Computed values

Calculations on orthorhombic TiGeO4 (Cmmm, orthorhombic) with r2SCAN yield an average Bader volume of Ti of 6.7 Å^3, an average Bader volume of Ge of 6.1 Å^3 and an average Bader volume of O of 11.6 Å^3.

Calculations on Y3ScPd4 (Pmmm) with r2SCAN yield an average Bader volume of Y of 15.3 Å^3, an average Bader volume of Sc of 11.5 Å^3 and an average Bader volume of Pd of 26.7 Å^3.

With r²SCAN+rVV10, we obtain for orthorhombic Sc2S2IBr (Pmm2, orthorhombic) an average Bader volume of Sc of 10.3 Å^3, an average Bader volume of S of 29.1 Å^3, an average Bader volume of I of 47.4 Å^3 and an average Bader volume of Br of 38.2 Å^3.

With r2SCAN, we obtain for rhombohedral Mg4Ni5Sn6 (R3m, rhombohedral) an average Bader volume of Mg of 6.2 Å^3, an average Bader volume of Ni of 19.7 Å^3 and an average Bader volume of Sn of 26.4 Å^3.

With r2SCAN, we obtain for rhombohedral Hf2VCr3 (R-3m, rhombohedral) an average Bader volume of Hf of 15.3 Å^3, an average Bader volume of V of 14.1 Å^3 and an average Bader volume of Cr of 16.2 Å^3.

Calculations on monoclinic Y3ZnGe3 (C2/m, monoclinic) with r2SCAN yield an average Bader volume of Y of 17.0 Å^3, an average Bader volume of Zn of 17.3 Å^3 and an average Bader volume of Ge of 27.3 Å^3.

Calculations on Pr4NS3Cl3 (P63mc) with r2SCAN yield an average Bader volume of Pr of 19.5 Å^3, an average Bader volume of N of 14.8 Å^3, an average Bader volume of S of 27.8 Å^3 and an average Bader volume of Cl of 29.7 Å^3.

Calculations on In5Bi (Cmmm) with r2SCAN yield an average Bader volume of In of 26.8 Å^3 and an average Bader volume of Bi of 32.6 Å^3.